| formula | space group | system | theory | result | expt. |
|---|---|---|---|---|---|
| La2ZnSb4 | P-4m2, No. 115 | - | Meep, on r2SCAN | wire-grid extinction ratio at 365 nm 34.7 dB; wire-grid transmittance at 365 nm 65 % | - |
| Sr2YNbO6 | P21/c | - | r2SCAN meta-GGA | Debye mean of the sound speeds 4.24 km/s; highest sound speed in any direction 7.08 km/s; lowest sound speed in any direction 3.42 km/s; acoustic impedance of a polycrystal 36.6 MRayl; least lattice thermal conductivity at 300 K by Cahill's model 1.14 W/(m K) | - |
| CaIrGa | Pnma | - | r2SCAN meta-GGA | formation energy -0.67 eV per atom | - |
| Cu3Zn2Al | Cmmm, No. 65 | - | r2SCAN meta-GGA | magnetic moment 0.00 μB per atom | - |
| TiTaSb | I4/mmm, No. 139 | (001) slab | r2SCAN meta-GGA | work function 3.51 eV | - |
| gadolinium orthoaluminate perovskite | - | - | r2SCAN, with HSE06's ε∞ | static dielectric constant 19.1 | static permittivity = 18.4 (ceramic, at 10 GHz) |
| P2Te3 | P2_1/c, No. 14 | - | r2SCAN+rVV10 | lattice thermal conductivity along a at 300 K by the Boltzmann equation in r2SCAN 1.40 W/(m K); lattice thermal conductivity along b at 300 K by the Boltzmann equation in r2SCAN 0.64 W/(m K); lattice thermal conductivity along c at 300 K by the Boltzmann equation in r2SCAN 2.69 W/(m K); free path beyond which half of the heat is carried at 300 K by the Boltzmann equation in r2SCAN 19.1 nm; mean lattice thermal conductivity with one isotope of each element at 300 K by the Boltzmann equation in r2SCAN 1.59 W/(m K); share of the heat-carrying phonons' scattering that is by four-phonon collisions at 300 K by the Boltzmann equation in r2SCAN 10.2 % | - |
| Sc2Fe3Al | P63/mmc | - | r2SCAN meta-GGA | shear modulus 67 GPa; Young's modulus 166 GPa | - |
| Cs2HfTe3O12 | R-3m, No. 166 | - | r2SCAN meta-GGA | volume 15.3 Å³ per atom | - |
| Y6N5 | C2/m | - | r2SCAN meta-GGA | highest zone-centre line's slope with pressure 4.23 cm⁻¹ per GPa; highest zone-centre line's Grüneisen parameter 1.14; highest Raman-active line's slope with pressure 4.19 cm⁻¹ per GPa; least Grüneisen parameter of a zone-centre line above 50 cm⁻¹ 1.06; bulk modulus under hydrostatic pressure 138 GPa; highest vibration at Γ, without the longitudinal shift 511 cm⁻¹ | - |
| Ta5Ge3 | I4/mcm, No. 140 | - | r2SCAN meta-GGA | magnetic moment 0.00 μB per atom | - |
| Mg3CdO4 | Pm-3m | - | r2SCAN with the gap of HSE06, with independent particles | highest principal long-wave refractive index 1.83; energy of the single oscillator that stands for its dispersion 10.1 eV | - |
| monoclinic GaAlO3 | C2/m, No. 12 | - | r2SCAN meta-GGA | shear modulus 96 GPa; Young's modulus 246 GPa | - |
| Sc3P | Pnma | - | r2SCAN+rVV10 | ratio of the second-greatest to the greatest of the three principal plasma energies 0.82; share of sunlight that a flat surface absorbs 49 %; transmittance of daylight through a film 10 nm thick 37 %; plasmonic quality −ε1/ε2 at 633 nm 0.07; reflectance at 633 nm 50 %; contrast of the reflectance between polarisations at 633 nm 13 points | - |
| La2Ni3Rh | R-3m | - | r2SCAN, with independent particles | film's extinction coefficient k at 193 nm 2.29; film's refractive index n at 193 nm 0.87; thickness for an optical density of 3 at 193 nm 50 nm | - |
| magnesium hafnate | R-3, No. 148 | temperature: 300 | HSE06 hybrid DFT | lattice thermal conductivity along c at 300 K by the Boltzmann equation in HSE06 8.77 W/(m K) | - |
| Mn5B6 | Cmmm | - | r2SCAN meta-GGA | shear modulus 190 GPa; Young's modulus 453 GPa | - |
| Lu2MnTiO6 | P2_1/c, No. 14 | - | r2SCAN+U | shear modulus 78 GPa; Young's modulus 204 GPa | - |
| Cu2TiTe3 | C2/m, No. 12 | - | DFT (PBEsol) | density 6.90 g/cm³; energy above competing phases -32 meV/atom; states at Fermi level 0.12 per eV per atom | - |
| CdIn2GeN4 | I-42m, No. 121 | start: r²SCAN | GW (G0W0@r2SCAN) | calculated band gap 1.04 eV | - |
| AlB2-type manganese diboride | - | compare: mixture | PBEsol against the same mixture relaxed again | energy in PBEsol above the mixture of its competing phases 93 meV per atom | - |
| PtGe2 | Pnnm | - | r2SCAN meta-GGA | root-mean-square Fermi velocity 6.06 10⁵ m/s; plasma frequency along a 3.91 eV; plasma frequency along b 5.00 eV; plasma frequency along c 3.90 eV | - |
| Bi4Se5S | C2/m, No. 12 | - | HSE06 hybrid DFT | calculated least direct gap 0.76 eV | - |
| CdSiN2 | I-42d, No. 122 | (110) slab | r2SCAN meta-GGA | surface energy 1.99 J/m² | - |